Within HSE06, NaSm3SiS7 (P63) (remark: 4f moments left out) is found to have a net spin moment of 0.00 μB/atom. GdO3Ta (Amm2) was studied in r²SCAN, where its maximum local magnetic moment equals 6.84 Bohr magnetons, its μ_0M_s equals 0.00 T and its lowest energy among non-FM spin configurations, referenced to FM equals -4 meV per magnetic atom.